Computed values

Within DFT (r2SCAN), K2TeI2Cl4 (C2/m) is found to have an electronic permittivity of 3.91.
Rb3(CO3)F (R-3c) was studied in DFT (r2SCAN), where its electronic permittivity equals 2.27, its lowest optical vibration at Γ equals 43 cm⁻¹ and its highest vibration at Γ, with the longitudinal shift equals 1440 cm⁻¹.
Na2LiTaS4 (I-42m) was studied in DFT (r2SCAN), where its electronic permittivity equals 4.68, its lowest optical vibration equals 51 cm⁻¹, its highest vibration at Γ, with the longitudinal shift equals 450 cm⁻¹ and its frequency of Na in step with its own copies equals 119 cm⁻¹.
BaBr2O4 (C2/m) was studied in DFT (r2SCAN), where its electronic permittivity equals 3.49, its lowest optical vibration at Γ equals 47 cm⁻¹ and its highest vibration at Γ, with the longitudinal shift equals 740 cm⁻¹.
SrSiF6 (R-3) was studied in DFT (r2SCAN), where its electronic permittivity equals 1.94, its lowest optical vibration at Γ equals 104 cm⁻¹ and its highest vibration at Γ, with the longitudinal shift equals 833 cm⁻¹.
Within DFT (r2SCAN), Tl2Cu2ThTe4 (thallium copper thorium telluride) (C2/m) is found to have an electronic permittivity of 11.05.
CsN3 (C2/m) was studied in DFT (r2SCAN), where its electronic permittivity equals 2.62, its lowest optical vibration at Γ equals 95 cm⁻¹ and its highest vibration at Γ, with the longitudinal shift equals 2178 cm⁻¹.
Within DFT (r2SCAN), BaZnO2 (barium zinc oxide) (P3121) is found to have an electronic permittivity of 3.88, a lowest optical vibration at Γ of 76 cm⁻¹, a highest vibration at Γ, with the longitudinal shift of 630 cm⁻¹ and a mean frequency of the polar vibrations of 179 cm⁻¹.
Li3Sc(BO3)2 (P1) was studied in DFT (r2SCAN), where its electronic permittivity equals 3.01, its lowest optical vibration equals 95 cm⁻¹, its highest vibration at Γ, with the longitudinal shift equals 1406 cm⁻¹ and its polar coupling factor 1/ε∞ − 1/ε0 equals 0.259.
Sr3As11P3 (P21) was studied in DFT (r2SCAN), where its electronic permittivity equals 9.98.
Cs2SrCl4 (cesium strontium chloride) (I-42d) was studied in DFT (r2SCAN), where its electronic permittivity equals 2.74.
Within DFT (r2SCAN), Ba2PbZrO6 (barium lead zirconium oxide) (P4/mbm) is found to have an electronic permittivity of 5.08, a lowest optical vibration at Γ of 46 cm⁻¹, a highest vibration at Γ, with the longitudinal shift of 759 cm⁻¹ and a mean frequency of the polar vibrations of 150 cm⁻¹.
Within DFT (r2SCAN), Be(OH)F (Cc) is found to have an electronic permittivity of 2.07, a lowest optical vibration at Γ of 146 cm⁻¹ and a highest vibration at Γ, with the longitudinal shift of 3682 cm⁻¹.
Within DFT (r2SCAN), BaAl2O4 (barium aluminum oxide) (I-4) is found to have an electronic permittivity of 2.73, a lowest optical vibration at Γ of 103 cm⁻¹, a highest vibration at Γ, with the longitudinal shift of 951 cm⁻¹ and a mean frequency of the polar vibrations of 136 cm⁻¹.
Within DFT (r2SCAN), CsV3O6(TeO3)2 (P63) is found to have an electronic permittivity of 4.58, a lowest optical vibration at Γ of 51 cm⁻¹, a highest vibration at Γ, with the longitudinal shift of 965 cm⁻¹ and a mean frequency of the polar vibrations of 150 cm⁻¹.
Cs2TeSe2 (Cmc21) was studied in DFT (r2SCAN), where its electronic permittivity equals 5.69.
TlPd2S3 (thallium palladium sulfide) (P-3m1) was studied in DFT (r2SCAN), where its electronic permittivity equals 16.06, its lowest optical vibration at Γ equals 41 cm⁻¹ and its highest vibration at Γ, with the longitudinal shift equals 333 cm⁻¹.
Within DFT (r2SCAN), Cs2ZnBr4 (Pnma) is found to have an electronic permittivity of 2.90.
Within DFT (r2SCAN), K3Ta3O6(BO3)2 (P-62m) is found to have an electronic permittivity of 3.87, a lowest optical vibration at Γ of 52 cm⁻¹, a highest vibration at Γ, with the longitudinal shift of 1417 cm⁻¹ and a mean frequency of the polar vibrations of 119 cm⁻¹.
VB2PO8 (P-4) was studied in DFT (r2SCAN), where its electronic permittivity equals 3.01, its lowest optical vibration at Γ equals 61 cm⁻¹ and its highest vibration at Γ, with the longitudinal shift equals 1211 cm⁻¹.
Within DFT (PBEsol), LiCaF3 (lithium calcium fluoride) (Pm-3m) is found to have an electronic permittivity of 2.49, a lowest optical vibration at Γ of -81 cm⁻¹ and a highest vibration at Γ, with the longitudinal shift of 656 cm⁻¹.
Within DFT (r2SCAN), K2Ti2O5 (potassium titanium oxide) (C2/m) is found to have an electronic permittivity of 3.35, a lowest optical vibration of -4 cm⁻¹, a highest vibration at Γ, with the longitudinal shift of 937 cm⁻¹, a largest principal refractive index of 1.88 and a largest principal Born charge of Ti of 4.72 e.
B1 BaO was studied in DFT (r2SCAN), where its electronic permittivity equals 3.88, its lowest optical vibration at Γ equals 103 cm⁻¹, its highest vibration at Γ, with the longitudinal shift equals 404 cm⁻¹ and its mean frequency of the polar vibrations equals 103 cm⁻¹. As measured, it has an electronic permittivity of 4 (square of refractive index).
HfTe6Cl6 (Pbcm) was studied in DFT (r2SCAN), where its electronic permittivity equals 7.21.